DFT results

Calculations on a Ga atom (bonded to 4 O; 3.01 Å from the defect) at interstitial H (charge -1; as H on metal; nearest metals Ga at 1.6 Å, Ga at 2.1 Å, Ga at 2.5 Å, Ga at 3.0 Å and Ga at 3.7 Å) in amorphous gallium zinc oxide with an atomic Ga:Zn ratio of 5:1 with DFT (r2SCAN) (remark: not checked against measurements; a learned potential made the glass; usually not the lowest form at this charge; includes a lasting rearrangement of the glass; without the cell's charged background, about 0.2 eV higher per unit of positive charge; with the core hole its sign may differ) yield an initial-state chemical shift of the Ga 1s binding energy from its mean in the defect-free film of -0.48 eV and a Ga 1s binding energy shift in the initial-state approximation, relative to the same atom without the defect of 0.06 eV. Calculations on a Ga atom (with a share of the trapped electrons; neighbours O at 1.89, 1.91 and 1.92 Å; nearest metal Ga at 2.44 Å; 4.76 Å from the defect) at interstitial H (charge -1; as a hydroxyl; nearest metals Ga at 2.2 Å, In at 2.6 Å, Ga at 2.8 Å, Ga at 2.8 Å and Ga at 3.1 Å) in amorphous In-Ga oxide (In:Ga = 1:5) with DFT (r2SCAN) (remark: not checked against measurements; a learned potential made the glass; metals trap two of the electrons, and in HSE06 such forms are almost never as stable as charge +1; includes a lasting rearrangement of the glass; without the cell's charged background, about 0.2 eV higher per unit of positive charge; with the core hole its sign may differ) yield an initial-state chemical shift of the Ga 1s binding energy from its mean in the defect-free film of -0.38 eV and a Ga 1s binding energy shift in the initial-state approximation, relative to the same atom without the defect of -0.41 eV. With DFT (r2SCAN), we obtain for a Ga atom (bonded to 5 O; 3.70 Å from the defect) at an O vacancy holding one H (charge -1; as H on metal; the missing O was bonded to 3 Ga; nearest metals Ga at 1.7 Å, Ga at 1.7 Å, Ga at 1.7 Å, Ga at 3.5 Å and Ga at 3.7 Å) in non-crystalline In–Ga–Zn oxide with [In]:[Ga]:[Zn] = 1:4:1 (remark: not checked against measurements; a learned potential made the glass; metals trap two of the electrons, and in HSE06 such forms are almost never as stable as charge +1; without the cell's charged background, about 0.2 eV higher per unit of positive charge; with the core hole its sign may differ) an initial-state chemical shift of the Ga 1s binding energy from its mean in the defect-free film of -0.37 eV and a Ga 1s binding energy shift in the initial-state approximation, relative to the same atom without the defect of -0.41 eV. With DFT (r2SCAN), we obtain for a Ga atom (bonded to 4 O; 2.66 Å from the defect) at interstitial H (charge -1; as a hydroxyl; nearest metals Zn at 2.2 Å, Zn at 2.4 Å, Zn at 2.4 Å, Zn at 2.5 Å and Zn at 2.6 Å) in amorphous gallium zinc oxide with an atomic Ga:Zn ratio of 1:2 (remark: not checked against measurements; a learned potential made the glass; metals trap two of the electrons, and in HSE06 such forms are almost never as stable as charge +1; includes a lasting rearrangement of the glass; without the cell's charged background, about 0.2 eV higher per unit of positive charge; with the core hole its sign may differ) an initial-state chemical shift of the Ga 1s binding energy from its mean in the defect-free film of -0.02 eV and a Ga 1s binding energy shift in the initial-state approximation, relative to the same atom without the defect of -0.23 eV. With DFT (r2SCAN), we obtain for a Ga atom (bonded to 6 O; 3.89 Å from the defect) at interstitial H (charge +1; as a hydroxyl; nearest metals Zn at 2.3 Å, In at 2.6 Å, Ga at 2.8 Å, Zn at 2.9 Å and Ga at 2.9 Å) in non-crystalline In–Ga–Zn oxide with [In]:[Ga]:[Zn] = 1:3:2 (remark: not checked against measurements; a learned potential made the glass; includes a lasting rearrangement of the glass; without the cell's charged background, about 0.2 eV higher per unit of positive charge; with the core hole its sign may differ) an initial-state chemical shift of the Ga 1s binding energy from its mean in the defect-free film of -0.48 eV and a Ga 1s binding energy shift in the initial-state approximation, relative to the same atom without the defect of -0.04 eV. Calculations on a Ga atom (bonded to 4 O; 3.76 Å from the defect) at interstitial H (charge +1; as a hydroxyl; nearest metals Ga at 2.3 Å, Ga at 2.4 Å, Ga at 2.6 Å, Ga at 3.3 Å and Ga at 3.3 Å) in amorphous Ga-Zn oxide (Ga:Zn = 2:1) with DFT (r2SCAN) (remark: not checked against measurements; a learned potential made the glass; without the cell's charged background, about 0.2 eV higher per unit of positive charge; with the core hole its sign may differ) yield an initial-state chemical shift of the Ga 1s binding energy from its mean in the defect-free film of 0.04 eV and a Ga 1s binding energy shift in the initial-state approximation, relative to the same atom without the defect of 0.02 eV. Calculations on a Ga atom (bonded to 6 O; 3.44 Å from the defect) at an O vacancy (charge +2; the missing O was bonded to 4 In; nearest metals In at 2.0 Å, In at 2.2 Å, In at 2.3 Å, In at 2.3 Å and Ga at 3.4 Å) in non-crystalline In–Ga–Zn oxide with [In]:[Ga]:[Zn] = 10:1:1 with DFT (r2SCAN) (remark: not checked against measurements; a learned potential made the glass; without the cell's charged background, about 0.2 eV higher per unit of positive charge; with the core hole its sign may differ) yield an initial-state chemical shift of the Ga 1s binding energy from its mean in the defect-free film of -0.41 eV and a Ga 1s binding energy shift in the initial-state approximation, relative to the same atom without the defect of -0.02 eV. Calculations on a Ga atom (neighbours O at 1.84, 1.85 and 1.92 Å; H at 1.55 Å; nearest metal Ga at 2.99 Å; 1.55 Å from the defect) at an O vacancy holding one H (charge -1; as H on metal; the missing O was bonded to 1 In, 1 Ga and 1 Zn; nearest metals Ga at 1.7 Å, In at 2.2 Å, Zn at 2.4 Å, Zn at 3.1 Å and Zn at 3.2 Å) in non-crystalline In–Ga–Zn oxide with [In]:[Ga]:[Zn] = 1:1:2 with DFT (r2SCAN) (remark: not checked against measurements; a learned potential made the glass; it may ionize in a larger cell; metals trap two of the electrons, and in HSE06 such forms are almost never as stable as charge +1; without the cell's charged background, about 0.2 eV higher per unit of positive charge; with the core hole its sign may differ) yield an initial-state chemical shift of the Ga 1s binding energy from its mean in the defect-free film of 0.14 eV and a Ga 1s binding energy shift in the initial-state approximation, relative to the same atom without the defect of 0.33 eV. Calculations on a Ga atom (bonded to 4 O; 3.25 Å from the defect) at interstitial H (charge -1; as a hydroxyl; nearest metals In at 2.4 Å, Ga at 2.4 Å, Ga at 2.5 Å, Ga at 2.8 Å and Ga at 3.1 Å) in amorphous indium gallium oxide with an atomic In:Ga ratio of 1:1 with DFT (r2SCAN) (remark: not checked against measurements; a learned potential made the glass; it may ionize in a larger cell; metals trap two of the electrons, and in HSE06 such forms are almost never as stable as charge +1; without the cell's charged background, about 0.2 eV higher per unit of positive charge; with the core hole its sign may differ) yield an initial-state chemical shift of the Ga 1s binding energy from its mean in the defect-free film of 0.28 eV and a Ga 1s binding energy shift in the initial-state approximation, relative to the same atom without the defect of -0.31 eV. With DFT (r2SCAN), we obtain for a Ga atom (with a share of the trapped electrons; neighbours O at 1.93, 1.96 and 2.03 Å; nearest metal Zn at 2.43 Å; 2.77 Å from the defect) at interstitial H (charge -1; as a hydroxyl; nearest metals Zn at 2.4 Å, Zn at 2.6 Å, Zn at 2.7 Å, Zn at 2.7 Å and Zn at 2.7 Å) in amorphous Ga-Zn oxide (Ga:Zn = 1:5) (remark: not checked against measurements; a learned potential made the glass; metals trap two of the electrons, and in HSE06 such forms are almost never as stable as charge +1; includes a lasting rearrangement of the glass; without the cell's charged background, about 0.2 eV higher per unit of positive charge; with the core hole its sign may differ) an initial-state chemical shift of the Ga 1s binding energy from its mean in the defect-free film of 0.10 eV and a Ga 1s binding energy shift in the initial-state approximation, relative to the same atom without the defect of 0.01 eV. With DFT (r2SCAN), we obtain for a Ga atom (bonded to 4 O; 2.73 Å from the defect) at interstitial H (charge +1; as a hydroxyl; nearest metals Ga at 2.4 Å, In at 2.6 Å, Ga at 2.7 Å, Ga at 3.1 Å and Ga at 3.2 Å) in non-crystalline In–Ga–Zn oxide with [In]:[Ga]:[Zn] = 3:2:1 (remark: not checked against measurements; a learned potential made the glass; includes a lasting rearrangement of the glass; without the cell's charged background, about 0.2 eV higher per unit of positive charge; with the core hole its sign may differ) an initial-state chemical shift of the Ga 1s binding energy from its mean in the defect-free film of 0.14 eV and a Ga 1s binding energy shift in the initial-state approximation, relative to the same atom without the defect of 0.05 eV. Calculations on a Ga atom (neighbours O at 1.88, 1.92, 1.94 and 2.00 Å; H at 1.61 Å; nearest metal Ga at 2.99 Å; 1.61 Å from the defect) at an O vacancy holding one H (charge -1; as H on metal; the missing O was bonded to 1 In, 2 Ga and 1 Zn; nearest metals In at 1.6 Å, Ga at 2.0 Å, Ga at 2.1 Å, Zn at 2.7 Å and Ga at 3.5 Å) in non-crystalline In–Ga–Zn oxide with [In]:[Ga]:[Zn] = 2:3:1 with DFT (r2SCAN) (remark: not checked against measurements; a learned potential made the glass; it may ionize in a larger cell; metals trap two of the electrons, and in HSE06 such forms are almost never as stable as charge +1; without the cell's charged background, about 0.2 eV higher per unit of positive charge; with the core hole its sign may differ) yield an initial-state chemical shift of the Ga 1s binding energy from its mean in the defect-free film of -0.12 eV and a Ga 1s binding energy shift in the initial-state approximation, relative to the same atom without the defect of -0.36 eV. Calculations on a Ga atom (bonded to 4 O; 3.11 Å from the defect) at an O vacancy (charge +2; the missing O was bonded to 4 Ga; nearest metals Ga at 2.1 Å, Ga at 2.1 Å, Ga at 2.3 Å, Ga at 2.4 Å and Ga at 3.1 Å) in amorphous Ga2O3 with DFT (r2SCAN) (remark: not checked against measurements; a learned potential made the glass; without the cell's charged background, about 0.2 eV higher per unit of positive charge; with the core hole its sign may differ) yield an initial-state chemical shift of the Ga 1s binding energy from its mean in the defect-free film of 0.73 eV and a Ga 1s binding energy shift in the initial-state approximation, relative to the same atom without the defect of 0.59 eV. Calculations on a Ga atom (bonded to 4 O; 3.21 Å from the defect) at an O vacancy holding one H (charge -1; as H on metal; the missing O was bonded to 1 In, 1 Ga and 2 Zn; nearest metals Ga at 1.7 Å, Zn at 1.9 Å, Zn at 1.9 Å, In at 2.6 Å and Ga at 3.2 Å) in non-crystalline In–Ga–Zn oxide with [In]:[Ga]:[Zn] = 4:2:3 with DFT (r2SCAN) (remark: not checked against measurements; a learned potential made the glass; metals trap two of the electrons, and in HSE06 such forms are almost never as stable as charge +1; without the cell's charged background, about 0.2 eV higher per unit of positive charge; with the core hole its sign may differ) yield an initial-state chemical shift of the Ga 1s binding energy from its mean in the defect-free film of 0.11 eV and a Ga 1s binding energy shift in the initial-state approximation, relative to the same atom without the defect of -0.15 eV. Calculations on a Ga atom (bonded to 5 O; 3.64 Å from the defect) at an O vacancy holding two H (charge 0; as two H on metals; the missing O was bonded to 1 In and 2 Zn; nearest metals Zn at 2.0 Å, In at 2.0 Å, Zn at 2.3 Å, In at 3.2 Å and Ga at 3.5 Å) in non-crystalline In–Ga–Zn oxide with [In]:[Ga]:[Zn] = 3:1:2 with DFT (r2SCAN) (remark: not checked against measurements; a learned potential made the glass; with the core hole its sign may differ) yield an initial-state chemical shift of the Ga 1s binding energy from its mean in the defect-free film of -0.37 eV and a Ga 1s binding energy shift in the initial-state approximation, relative to the same atom without the defect of -0.14 eV. Calculations on a Ga atom (bonded to 4 O; 2.73 Å from the defect) at interstitial H (charge +1; as a hydroxyl; nearest metals Zn at 2.5 Å, Ga at 2.7 Å, In at 2.8 Å, Zn at 3.0 Å and Zn at 3.1 Å) in non-crystalline In–Ga–Zn oxide with [In]:[Ga]:[Zn] = 1:3:6 with DFT (r2SCAN) (remark: not checked against measurements; a learned potential made the glass; without the cell's charged background, about 0.2 eV higher per unit of positive charge; with the core hole its sign may differ) yield an initial-state chemical shift of the Ga 1s binding energy from its mean in the defect-free film of 0.07 eV and a Ga 1s binding energy shift in the initial-state approximation, relative to the same atom without the defect of -0.18 eV. Calculations on a Ga atom (bonded to 5 O; to 4 O without the defect; 3.25 Å from the defect) at an O vacancy (charge +2; the missing O was bonded to 2 In and 1 Ga; nearest metals Ga at 2.0 Å, In at 2.3 Å, In at 2.5 Å, Ga at 2.7 Å and In at 3.0 Å) in amorphous indium gallium oxide with an atomic In:Ga ratio of 2:1 with DFT (r2SCAN) (remark: not checked against measurements; a learned potential made the glass; without the cell's charged background, about 0.2 eV higher per unit of positive charge; with the core hole its sign may differ) yield an initial-state chemical shift of the Ga 1s binding energy from its mean in the defect-free film of -0.61 eV and a Ga 1s binding energy shift in the initial-state approximation, relative to the same atom without the defect of -0.05 eV. With DFT (r2SCAN), we obtain for a Ga atom (bonded to 4 O; 3.75 Å from the defect) at an O vacancy (charge 0; the missing O was bonded to 2 In and 1 Ga; nearest metals Ga at 1.4 Å, In at 2.1 Å, In at 2.5 Å, Ga at 2.9 Å and Ga at 3.3 Å) in amorphous In-Ga oxide (In:Ga = 1:2) (remark: not checked against measurements; a learned potential made the glass; with the core hole its sign may differ) an initial-state chemical shift of the Ga 1s binding energy from its mean in the defect-free film of -0.03 eV and a Ga 1s binding energy shift in the initial-state approximation, relative to the same atom without the defect of 0.08 eV. Calculations on a Ga atom (neighbours O at 1.89, 1.89, 1.91 and 1.99 Å; H at 1.86 Å; nearest metal In at 3.10 Å; 1.86 Å from the defect) at an O vacancy holding two H (charge +2; as one H on metal and a hydroxyl; the missing O was bonded to 3 In and 1 Ga; nearest metals Ga at 2.0 Å, In at 2.1 Å, In at 2.2 Å, In at 2.4 Å and In at 3.6 Å) in amorphous In-Ga oxide (In:Ga = 3:1) with DFT (r2SCAN) (remark: not checked against measurements; a learned potential made the glass; without the cell's charged background, about 0.2 eV higher per unit of positive charge; with the core hole its sign may differ) yield an initial-state chemical shift of the Ga 1s binding energy from its mean in the defect-free film of 0.52 eV and a Ga 1s binding energy shift in the initial-state approximation, relative to the same atom without the defect of 0.35 eV. With DFT (r2SCAN), we obtain for a Ga atom (bonded to 4 O; 3.90 Å from the defect) at an O vacancy holding one H (charge +1; as H on metal; the missing O was bonded to 1 Ga and 2 Zn; nearest metals Zn at 1.7 Å, Zn at 2.0 Å, Ga at 2.9 Å, Ga at 3.0 Å and Ga at 3.4 Å) in amorphous gallium zinc oxide with an atomic Ga:Zn ratio of 1:1 (remark: not checked against measurements; a learned potential made the glass; without the cell's charged background, about 0.2 eV higher per unit of positive charge; with the core hole its sign may differ) an initial-state chemical shift of the Ga 1s binding energy from its mean in the defect-free film of -0.08 eV and a Ga 1s binding energy shift in the initial-state approximation, relative to the same atom without the defect of -0.15 eV. Calculations on a Ga atom (bonded to 4 O; 3.32 Å from the defect) at interstitial H (charge -1; as H on metal; nearest metals Zn at 1.7 Å, In at 1.9 Å, In at 2.7 Å, In at 3.3 Å and Ga at 3.3 Å) in non-crystalline In–Ga–Zn oxide with [In]:[Ga]:[Zn] = 5:1:3 with DFT (r2SCAN) (remark: not checked against measurements; a learned potential made the glass; usually not the lowest form at this charge; without the cell's charged background, about 0.2 eV higher per unit of positive charge; with the core hole its sign may differ) yield an initial-state chemical shift of the Ga 1s binding energy from its mean in the defect-free film of 0.08 eV and a Ga 1s binding energy shift in the initial-state approximation, relative to the same atom without the defect of -0.03 eV. Calculations on a Ga atom (bonded to 4 O; 3.72 Å from the defect) at an O vacancy with one H 2.7 Å away (charge -1; as H on metal; the missing O was bonded to 1 Ga and 2 Zn; the metals nearest to the vacant site are Ga at 1.4 Å, Zn at 1.8 Å, Ga at 2.9 Å, Zn at 3.4 Å and Ga at 3.7 Å) in amorphous InGaZnO4 of low density (5.53 g/cm³) with DFT (r2SCAN) (remark: not checked against measurements; a learned potential made the glass; metals trap two of the electrons, and in HSE06 such forms are almost never as stable as charge +1; without the cell's charged background, about 0.2 eV higher per unit of positive charge; with the core hole its sign may differ) yield an initial-state chemical shift of the Ga 1s binding energy from its mean in the defect-free film of -0.37 eV and a Ga 1s binding energy shift in the initial-state approximation, relative to the same atom without the defect of 0.14 eV. Calculations on a Ga atom (bonded to 4 O; 3.26 Å from the defect) at interstitial H (charge -1; as a hydroxyl; nearest metals Zn at 2.3 Å, Zn at 2.5 Å, Zn at 2.5 Å, Zn at 2.6 Å and Ga at 2.9 Å) in amorphous In-Ga-Zn oxide (In:Ga:Zn = 1:1:4) with DFT (r2SCAN) (remark: not checked against measurements; a learned potential made the glass; it may ionize in a larger cell; metals trap two of the electrons, and in HSE06 such forms are almost never as stable as charge +1; includes a lasting rearrangement of the glass; without the cell's charged background, about 0.2 eV higher per unit of positive charge; with the core hole its sign may differ) yield an initial-state chemical shift of the Ga 1s binding energy from its mean in the defect-free film of 0.24 eV and a Ga 1s binding energy shift in the initial-state approximation, relative to the same atom without the defect of 0.03 eV. Calculations on a Ga atom (bonded to 4 O; 3.65 Å from the defect) at interstitial H (charge +1; as a hydroxyl; nearest metals In at 2.6 Å, Zn at 2.7 Å, In at 2.7 Å, Ga at 2.7 Å and In at 3.0 Å) in non-crystalline In–Ga–Zn oxide with [In]:[Ga]:[Zn] = 2:1:2 with DFT (r2SCAN) (remark: not checked against measurements; a learned potential made the glass; without the cell's charged background, about 0.2 eV higher per unit of positive charge; with the core hole its sign may differ) yield an initial-state chemical shift of the Ga 1s binding energy from its mean in the defect-free film of 0.15 eV and a Ga 1s binding energy shift in the initial-state approximation, relative to the same atom without the defect of 0.02 eV.